Simulation summary

Within PBEsol, manganese on the silver site in AISe (AgInSe2) (R-3m, no. 166) (1 in 7) is found to have a substitutional energy of -0.38 eV.